Q: What does r2SCAN ΔSCF give for the nearest metal to an H on metal at an O vacancy holding two H (charge +2) in amorphous Ga2O3 (remark: not checked against measurements; a learned potential made the glass)?
A: The dispersion (1 s.d.) of gallium 2p core-level shifts among the 4 such sites occupied by gallium is 0.27 eV.

Q: What does HSE06 ΔSCF on r2SCAN geometries give for the nearest metal to an H on metal at an O vacancy holding one H (charge -1; with two electrons trapped on metals) in amorphous InGaZnO₄ generated with a cooling rate of 3 K/ps (remark: not checked against measurements; a learned potential made the glass; most sites may ionize in a larger cell; some sites include a lasting rearrangement of the glass; most sites are probably less stable than at charge +1)?
A: The dispersion (1 s.d.) of gallium 2p core-level shifts among the 6 such sites occupied by gallium is 0.33 eV.

Task: estimate the LAK ΔSCF on r2SCAN geometries result for the nearest metal to an H on metal at interstitial H (charge -1) in amorphous indium gallium zinc oxide with an atomic ratio of In:Ga:Zn = 1:3:2 (remark: not checked against measurements; a learned potential made the glass; some sites include a lasting rearrangement of the glass; most sites probably have a lower form).
Answer: dispersion (1 s.d.) of gallium 2p core-level shifts among the 6 such sites occupied by gallium 0.29 eV and dispersion (1 s.d.) of indium 3d core-level shifts among the 4 such sites occupied by indium 0.37 eV